Computed values

r2SCAN meta-GGA gives neutral $\mathrm{v_{Ag}}$ (4-fold site) in cesium silver chloride (CsAgCl$_{3}$) [I4/mmm, no. 139] (40-atom supercell, elemental reference states) an E$_{f}$ of 1.86 eV.
r2SCAN+D3(BJ)-ATM predicts that neutral $\mathrm{v_{S}}$ in Na$_{2}$Nb$_{2}$Se$_{3}$S [P3m1, no. 156] (32-atom supercell, elemental reference states) has an E$_{f}$ of 4.69 eV.
PET-OMat-S (machine-learned potential) predicts that neutral $\mathrm{Ga_{Cu}}$ in CuGaSi$_{2}$O$_{6}$ [R3, no. 146] (40-atom supercell, elemental reference states) has an E$_{f}$ of 1.19 eV.
SCAN+rVV10 predicts that neutral $\mathrm{v_{Si}}$ (site 2 of 4) in Si$_{4}$C [C2/m, no. 12] (30-atom supercell, Si-rich conditions) (remark: doubtful: it includes the strain energy of another functional's geometry) has an E$_{f}$ of 2.39 eV.
DFT (PBEsol) gives a neutral H interstitial in Cd2ZnSSe2 [P3m1] (36-atom cell, from the pure elements) an E$_{f}$ of 1.89 eV.
SG4 predicts that neutral $\mathrm{v_{Au}}$ (next to 6 Au and 6 Pt) in Pt-Au compound Pt$_{4}$Au$_{5}$ [I4/mmm, no. 139] (27-atom supercell, Pt-rich conditions) (remark: doubtful: it includes the strain energy of another functional's geometry) has an E$_{f}$ of 1.64 eV.
DFT (PBEsol) gives neutral $\mathrm{v_{O}}$ (3-fold site) in barium nickel tin oxide (BaNi$_{2}$Sn$_{2}$O$_{7}$) [I4/mmm, no. 139] (24-atom supercell, elemental reference states) (remark: not the ground state) an E$_{f}$ of 3.68 eV.
r2SCAN+rVV10 gives neutral antisite vanadium on the Mn sublattice in V-W-Mn compound V$_{4}$W$_{3}$Mn [P4/mmm, no. 123] (32-atom supercell, elemental reference states) an E$_{f}$ of 0.08 eV.
DFT (PBEsol) gives neutral $\mathrm{O_{i}}$ in Ra$_{2}$LuSbO$_{6}$ [Fm-3m, no. 225] (30-atom supercell, elemental reference states) an E$_{f}$ of 3.94 eV.
DFT (PBEsol) predicts that a neutral Zr vacancy in MgZrGa6 [P4/mmm] (32-atom cell, from the pure elements) has an E$_{f}$ of 2.44 eV.
PET-OMat-S (machine-learned potential) predicts that neutral $\mathrm{v_{Cd}}$ (site 3 of 5) in Cd$_{5}$ZnSTe$_{5}$ [P3m1, no. 156] (36-atom supercell, elemental reference states) has an E$_{f}$ of 2.32 eV.
PET-MAD-S 1.6+D3(BJ) (machine-learned potential) predicts that a neutral N vacancy (site 3 of 5) in InAl5N5P [Cm] (36-atom cell, from the pure elements) has an E$_{f}$ of 4.34 eV.
r2SCAN meta-GGA gives neutral $\mathrm{Ta_{Se}}$ in TaNb$_{4}$Se$_{2}$S$_{2}$ [C2/m, no. 12] (27-atom supercell, elemental reference states) an E$_{f}$ of 4.01 eV.
MS-PBEl gives neutral $\mathrm{In_{i}}$ in indium gallium aluminum nitride (In$_{3}$GaAl$_{4}$N$_{8}$) [Pm, no. 6] (32-atom supercell, elemental reference states) (remark: doubtful: it includes the strain energy of another functional's geometry) an E$_{f}$ of 7.98 eV.
r2SCAN+SOC gives a neutral Pd-on-Ti antisite in Ti6IrPd [Pm-3] (32-atom cell, from the pure elements) an E$_{f}$ of -0.89 eV.
PET-OMat-S (machine-learned potential) gives neutral $\mathrm{v_{B}}$ in scandium aluminum boride (ScAl$_{2}$B$_{6}$) [P6/mmm, no. 191] (54-atom supercell, elemental reference states) an E$_{f}$ of 2.29 eV.